Simulation summary

| Crystal | Space group | Case | Theory | Remark | Result |
|---|---|---|---|---|---|
| TaSn$_{4}$Se$_{10}$ | P$\bar{3}$m1 | V$_{Se}^{0}$ (site 4 of 5), simulation box of 45 atoms | r2SCAN+D3(BJ) | doubtful: the cells may differ in a second way, such as a distortion that only some of them made, so their differences needn't come from the stated change | electronic DOS in a window of about ±0.4 eV centered on the Fermi energy 0.119 states/eV per atom |
| MgCr$_{5}$Se$_{8}$ | I$\bar{4}$m2 | S$_{Se}$ (next to 4 Cr), 1 of 16 replaced | DFT (r2SCAN) | - | electronic DOS in a window of about ±0.4 eV centered on the Fermi energy 0.197 states/eV per atom; spin polarisation near the Fermi level 99.92 %; total magnetization of the cell 32 μB; largest atomic spin magnetic moment 3.733 μB |
| TiNb$_{4}$Ge$_{3}$ | I4/mcm | - | vdW-DF3-opt2 | - | electronic DOS in a window of about ±0.4 eV centered on the Fermi energy 0.654 states/eV per atom |
| YZnGe | P63/mmc | In substituting for Zn, 25% In | MVS | - | electronic DOS in a window of about ±0.4 eV centered on the Fermi energy 0.288 states/eV per atom |
| SrPdZn | Pnma | - | hybrid DFT (HSE06) | - | electronic DOS in a window of about ±0.4 eV centered on the Fermi energy 0.349 states/eV per atom |
| LaAg$_{8}$Zn$_{4}$ | C2/m | Ag$_{Zn}^{0}$, simulation box of 26 atoms | hybrid DFT (HSE06) | - | electronic DOS in a window of about ±0.4 eV centered on the Fermi energy 0.343 states/eV per atom |
| Zr$_{4}$Ti$_{3}$N$_{7}$ | P$\bar{1}$ | - | hybrid DFT (HSE06) | - | electronic DOS in a window of about ±0.4 eV centered on the Fermi energy 0.300 states/eV per atom |
| Hf6CuGa2 | P-62m | Ge substituting for Ga, 1 in 6 | DFT-PBEsol | - | electronic DOS in a window of about ±0.4 eV centered on the Fermi energy 0.932 states/eV per atom |
| Ti$_{2}$Nb$_{2}$NiCu$_{3}$ | Pmm2 | - | DFT (r2SCAN) | - | electronic DOS in a window of about ±0.4 eV centered on the Fermi energy 0.574 states/eV per atom |
| SrTa$_{3}$O$_{6}$ | R3m | V$_{Sr}^{0}$, simulation box of 50 atoms | rMS-RPBEl | - | electronic DOS in a window of about ±0.4 eV centered on the Fermi energy 0.394 states/eV per atom |
| FeNb$_{2}$Te$_{6}$ | C2/m | - | rVV10 | - | electronic DOS in a window of about ±0.4 eV centered on the Fermi energy 0.564 states/eV per atom; spin polarisation near the Fermi level -28.74 %; largest atomic spin magnetic moment 2.451 μB |
| Ir$_{2}$BiO$_{6}$ | P$\bar{3}$1m | - | r2SCAN+rVV10 | not the ground state | electronic DOS in a window of about ±0.4 eV centered on the Fermi energy 0.471 states/eV per atom; spin polarisation near the Fermi level -41.59 %; largest atomic spin magnetic moment 0.582 μB |
| Cu$_{2}$HgSnSeTe$_{3}$ | Cm | - | GAM | - | electronic DOS in a window of about ±0.4 eV centered on the Fermi energy 0.143 states/eV per atom |
| Ga6N5As | Cm | neutral N vacancy (site 4 of 5), 24-atom cell | v2-sregTM | - | electronic DOS in a window of about ±0.4 eV centered on the Fermi energy 0.163 states/eV per atom |
| MgLaNi$_{2}$Si$_{2}$ | C2/m | Zn$_{Ni}$, 1 of 8 replaced | HSEsol | - | electronic DOS in a window of about ±0.4 eV centered on the Fermi energy 0.428 states/eV per atom |
| YAu$_{2}$Al$_{4}$Si | P4/nmm | Pt$_{Au}$ (5-fold site), 1 of 8 replaced | DFT-PBEsol | - | electronic DOS in a window of about ±0.4 eV centered on the Fermi energy 0.244 states/eV per atom |
| VPd$_{6}$Cu$_{5}$ | C2/m | Ag$_{Cu}$ (site 3 of 3), 1 of 15 replaced | BEEF-vdW | - | electronic DOS in a window of about ±0.4 eV centered on the Fermi energy 0.653 states/eV per atom |
| Sc3Ru3BP2 | P-62m | - | DFT (r2SCAN) | - | electronic DOS in a window of about ±0.4 eV centered on the Fermi energy 0.224 states/eV per atom |
| ZrTa$_{2}$MoGe$_{2}$ | Fmm2 | - | DFT-PBEsol | - | electronic DOS in a window of about ±0.4 eV centered on the Fermi energy 0.707 states/eV per atom |
| Ti$_{4}$MoAl$_{3}$ | Cm | - | AM05 | - | electronic DOS in a window of about ±0.4 eV centered on the Fermi energy 0.868 states/eV per atom |
| WRu$_{2}$Ni | P4/mmm | N$_{i}^{0}$, simulation box of 32 atoms | DFT (r2SCAN) | - | electronic DOS in a window of about ±0.4 eV centered on the Fermi energy 0.687 states/eV per atom |
| MnIn2SnO6 | R-3 | - | r2SCAN+rVV10 | not the ground state | electronic DOS in a window of about ±0.4 eV centered on the Fermi energy 0.137 states/eV per atom; spin polarisation near the Fermi level 98.41 %; largest atomic spin magnetic moment 4.402 μB |
| Ba5Sr3Ca2Zn2 | Imm2 | - | r2SCAN+SOC | - | electronic DOS in a window of about ±0.4 eV centered on the Fermi energy 1.193 states/eV per atom; ΔH$_{mix}$ relative to Ba$_{4}$CaZn (P4/mmm) and Sr$_{4}$CaZn (P4/mmm) -2.029 meV/atom |
| Ba$_{2}$Mg$_{3}$Si$_{4}$ | P$\bar{1}$ | - | DFT-PBEsol | - | electronic DOS in a window of about ±0.4 eV centered on the Fermi energy 0.298 states/eV per atom |